DFT results

NiFeCo6 (Cmmm) by r2SCAN meta-GGA (remark: without LO-TO splitting) -> highest zone-center phonon 294 cm⁻¹
GeSb2S4 (I-4m2) by PET-OMat-S (machine-learned potential) (remark: without LO-TO splitting) -> highest zone-center phonon 221 cm⁻¹